{"formula": "amorphous InGaO_x (In/Ga = 1/5)", "case": "In atom (bonded to 6 O; 3.87 Å from the defect) at an O vacancy (charge +2; the missing O was bonded to 3 Ga; nearest metals Ga at 1.4 Å, Ga at 2.2 Å, Ga at 2.4 Å, Ga at 3.4 Å and Ga at 3.5 Å)", "xc": "LAK on r2SCAN geometries", "remark": "such values missed their lab check, which had only other elements; a learned potential made the glass; the structure isn't a minimum in HSE06; includes a lasting rearrangement of the glass", "¹¹⁵In NQCC (C_Q) [MHz]": 183}
{"formula": "one extra Mg atom in a BPSG network with three B and two P to every 14 Si", "case": "q = 0, average of the lowest-energy sites of the cells", "xc": "HSE06 on r2SCAN geometries", "remark": "not checked against measurements; the glass is a bond-switching model", "solution energy relative to a free Mg atom [eV]": -2.99}
{"formula": "monoclinic hafnia", "case": "substitutional carbon on the oxygen site complexed with substitutional lanthanum on the hafnium site (CO–LaHf), O site with Hf coordination number 3 and average bond distance 2.08 Å, supercell moment 1 μB for charge +2, 2 μB for charge +1, metastable atomic arrangement for charge +1", "xc": "DD-r2SCAN", "remark": "it has rearranged away from the named sites; one charge is never the lowest (negative U); such barriers missed their lab check, and real ones can be far lower", "Marcus barrier for electron capture in charge state +2 [eV]": 0.25}
{"formula": "the aqueous oxidation of the Ge-Ge bond of Ge(OGeH3)3-GeH3 (a cluster model of germanium under its native oxide) by peracetic acid", "case": "3 further explicit waters, etchant at 1 mol/L, multistep oxidation", "xc": "B3LYP-D4/C-PCM", "remark": "this method missed its lab check; B3LYP-D4 and ωB97M-V disagree, so the saddle may be misplaced; ωB97M-V's barriers for Ge and SiGe are far above those from measured etch rates", "free energy difference at 25 °C between the two points that fix the ωB97M-V barrier (upper minus lower) [kJ/mol]": 75.4}
{"formula": "hexagonal gallium nitride", "case": "substitutional chromium on the gallium site (CrGa), neutral charge state, spin magnetic moment 3 μB", "xc": "HSE06", "remark": "from a small supercell, whose images affect the defect strongly; the force constants are rough", "harmonic chromium–nitrogen stretch constant for the 3 closest nitrogen atoms [eV/Å²]": 9.0, "Cr–N stretching force constant for the 4th nearest N atom [eV/Å²]": 5.3}
{"formula": "Si2H6 adsorbed on Si-terminated CoSi2(111) precovered with 9.0 Cl per nm²", "case": "1.12 nm² cell", "xc": "rev-vdW-DF2", "remark": "this method missed its lab check on clean surfaces; the surface itself rearranges; may include a further rebuilding of the surface", "adsorption energy E_ads (negative = bound) [eV]": -0.26, "shift in adsorption energy vs. the clean surface (positive if weaker) [eV]": 0.09}
{"formula": "amorphous Ga2O3", "case": "O atom (bonded to 3 Ga; 3.62 Å from the defect) at interstitial H (charge +1; as a hydroxyl; nearest metals Ga at 2.4 Å, Ga at 2.4 Å, Ga at 2.5 Å, Ga at 2.5 Å and Ga at 2.6 Å)", "xc": "r2SCAN", "remark": "not checked against measurements; a learned potential made the glass; without the cell's charged background, about 0.2 eV higher per unit of positive charge; with the core hole its sign may differ", "initial-state oxygen 1s core-electron binding energy minus its mean value in the film without defects [eV]": 0.35, "initial-state ΔBE(O 1s) vs. the same atom without the defect [eV]": 0.16}
{"formula": "bond scission in HCO* yielding CH* + O* on Si-terminated Mo3Si(110) after adsorption of an additional 17.7 Si atoms nm⁻²", "case": "1.35 nm² of surface per periodic cell", "xc": "harmonic transition-state theory on RPBE//rev-vdW-DF2", "remark": "the surface itself rearranges; an adsorbed state may be short-lived; the search may have missed a lower arrangement of the layer", "log10 of the reverse rate constant in s⁻¹ at 300 °C, per site at unit coverages": -7.9}
{"formula": "a 2-atom Ir cluster on bare Si(100), with buckled dimers (p(2×2))", "case": "lowest form found, including any reaction with the surface", "xc": "r2SCAN+rVV10", "remark": "may include a change of the surface itself; an atom lies within the surface; it reacts with the surface, and a lower structure may well be missing", "Bader charge transfer from the cluster to the support (positive when the cluster loses electrons) [e]": -3.08, "ms of the cluster (Hirshfeld, net) [μB]": 0.0, "E_adh, frozen free-cluster reference (positive = bound) [eV]": 12.52}
{"formula": "NbSi2", "sg": "P6222", "case": "free-standing 0.59 nm diameter [2-1-10] nanowire, 9 atoms per repeat, as Nb3Si6, 300 K, current along the wire", "xc": "RPBE on rescaled r2SCAN geometries", "remark": "not checked against measurements; partly reconstructed from the ideal cut; functionals differ widely on its moments", "G_ball [G₀]": 2.78, "G_ballistic/A [×10¹⁵ S/m²]": 0.774, "(G_bal/A)/(G_bal/A)_bulk": 2.19, "conductivity relative to bulk at the same constant relaxation time": 1.88}
{"formula": "hexagonal tungsten carbide", "sg": "No. 187", "case": "interstitial argon (Ar(i)), another low-energy configuration, substitutional Ar on the C sublattice with the ejected C left off-lattice, Ar with 6 W and 8 C neighbors and 0.17 Å from the closest C site of the perfect crystal", "xc": "r2SCAN", "minimum Ar-W distance [angstrom]": 2.27, "minimum Ar-C distance [angstrom]": 2.27}
{"formula": "β-silicon carbide", "case": "substitutional zinc on the silicon site (ZnSi), total spin moment of 3 μB in the +1 charge state and 2 μB in the 0 charge state", "xc": "HSE06 + one-dimensional multiphonon theory", "remark": "the carrier changes its orbital on the way; from an extrapolated curve; such values missed their lab check badly, and real capture can be far faster", "σp (direct multiphonon, 300 K, q = 0) [cm²]": 1.4e-14, "σp (direct multiphonon, 150 K, q = 0) [cm²]": 1.9e-14, "σp (direct multiphonon, 450 K, q = 0) [cm²]": 1.1e-14, "hole trapping coefficient at room temperature via direct multiphonon emission, trap charge state 0 prior to capture [cm³/s]": 1.2e-07, "thermal activation energy of σp near 300 K, hole capture by the defect in charge state 0 [eV]": -0.01}
{"formula": "(Li, P) co-doped layered hexagonal AlN with 8.33% Li and 8.33% P on the cation sites, layers held flat", "case": "relaxed lattice parameters and positions (zero stress), one Al40Li4P4N48 SQS, no configurational averaging", "xc": "HSE06 on r2SCAN+rVV10 geometries", "remark": "not checked against measurements", "energy difference from the wurtzite phase, E − E_wurtzite [meV per formula unit]": 152.2}
{"formula": "bare Mo(110)", "case": "ordered monolayer of the alcohol C4H10O (R-OH → RO* + ½ H2, R = butyl), 4.77 molecules per nm², 1 per cell", "xc": "rev-vdW-DF2", "number of gauche defects in the tails [per cell]": 0, "mean count of surface attachment bonds [per molecule]": 3, "mean O_ads–Mo_surf bond length [angstrom]": 2.21}
{"formula": "amorphous In-Ga-Zn oxide (In:Ga:Zn = 1:3:6)", "case": "metal atom (of those within 4 Å) whose 1s level changes most at interstitial H (charge +1)", "xc": "LAK ΔSCF on r2SCAN geometries", "remark": "not checked against measurements; a learned potential made the glass; some sites aren't minima in HSE06; some sites include a lasting rearrangement of the glass", "Zn 2p XPS BE shift variability between sites where the probed atom is Zn (1 SD, n = 22) [eV]": 0.40}
{"formula": "amorphous indium gallium zinc oxide with an atomic ratio of In:Ga:Zn = 2:1:3", "case": "O atom (bonded to 1 In, 1 Ga and 1 Zn; 3.18 Å from the defect) at interstitial H (charge +1; as a hydroxyl; nearest metals Zn at 2.4 Å, In at 2.7 Å, In at 2.7 Å, Zn at 2.9 Å and Zn at 3.0 Å)", "xc": "HSE06 on r2SCAN geometries", "remark": "such values missed their lab check; a learned potential made the glass", "¹⁷O C_Q [MHz]": 4.65}
{"formula": "reaction N2* → 2 N* on Mo/Si-terminated tetragonal MoSi2(110)", "xc": "r2SCAN+rVV10//rev-vdW-DF2", "remark": "the same calculation in rev-vdW-DF2 missed its lab check", "activation energy (Ea) relative to the adsorbed reactant state [eV]": 1.19, "transition-state energy referenced to the vapor-phase reactant [eV]": 0.17}
{"formula": "clean ZnO(10-10) (wurtzite)", "case": "reaction WF5* → WF4* + F* (further dissociation; following WF6 → WF5* + F*; the grafted W is bonded to one O of the surface), cell cross-section 1.34 nm² parallel to the surface", "xc": "ωB97M-V//r2SCAN+rVV10", "remark": "not checked against measurements; the initial surface has a lower form", "ΔrE [eV]": 0.01, "energy of reaction to the product, lowest-energy site found [eV]": -1.43}
{"formula": "substrate-free HfO2 film 6 cation layers thick, cut parallel to the (101) plane of the tetragonal P42/nmc crystal", "case": "indexed on a 3.6 × 3.6 × 5.2 Å cell, with 2 H2O taken up on each face, doped with 2 Gd for Hf and 1 O vacancy per 45 Å² cell, dopants in the outermost cation layer at the face with the lower vacuum level before doping", "xc": "PBEsol on r2SCAN+rVV10 geometries", "remark": "not checked against measurements; includes the doped film's leaving its phase", "solution energy E_sol referenced to C-type Gd2O3 and monoclinic HfO2 [eV per Gd]": -0.710}
{"formula": "Cu-site Ga in amorphous Cu50Zr50", "case": "averaged over sites", "xc": "r2SCAN", "remark": "not checked against measurements; a learned potential made the glass", "substitutional energy with respect to bulk gallium and bulk copper [eV]": -0.85}
{"formula": "zinc-blende GaP", "sg": "F-43m", "case": "Rh on Ga's site, net spin 3 μB at charge -1 and 2 μB at charge -2", "xc": "HISS", "remark": "such values missed their lab check", "relaxation energy in charge state -1, from the equilibrium geometry of charge state -2 [eV]": 0.20, "Huang–Rhys factor on the q = -1 potential energy surface, starting from the q = -2 structure": 11, "energy of the effective phonon mode at charge -1, 1D configuration coordinate for the -1/-2 transition [meV]": 17, "relaxation energy in charge state -2, from the equilibrium geometry of charge state -1 [eV]": 0.19, "Huang–Rhys factor on the q = -2 potential energy surface, starting from the q = -1 structure": 11, "energy of the effective phonon mode at charge -2, 1D configuration coordinate for the -1/-2 transition [meV]": 17}
{"formula": "AlN(0001) face with θ_OH = 3/4 and θ_H2O = 1/4 on the topmost Al sites", "case": "etch step *Al + *OH + HBr(g) → *Al-Br + H2O(g) (HBr turning OH into H2O), computational cell spanning 1.00 nm² in the surface plane", "xc": "rev-vdW-DF2//r2SCAN+rVV10", "remark": "not checked against measurements; includes a rearrangement after desorption; other bonds change too; the polar slab has an unscreened field; the surface is metastable, as it has a lower form", "E_des of the gaseous product [eV]": 0.23}
{"formula": "O adatom on the stepped Ir(211) surface", "case": "lowest-energy site at a coverage of 1.4 O/nm²", "xc": "rev-vdW-DF2", "height h of O above the top atoms of the bare surface [angstrom]": 1.36, "distance between O and the closest Ir atom [angstrom]": 1.92, "net Bader charge of O [e]": -0.70}
{"formula": "orthorhombic dimolybdenum carbide", "sg": "No. 60", "case": "bismuth diffusion by exchange with a vacancy, on the Mo site, paired with a V_Mo, axes a < c < b", "xc": "r2SCAN", "Q_Bader(Bi), lowest-energy state [e]": 0.14, "magnetic moment of the bismuth atom in the minimum-energy configuration [μB]": 0, "defect relaxation volume in the ground state [Å³]": 3.1, "shortest Bi-Mo distance in the lowest-energy state [angstrom]": 2.70, "shortest Bi-C distance in the lowest-energy state [angstrom]": 2.76}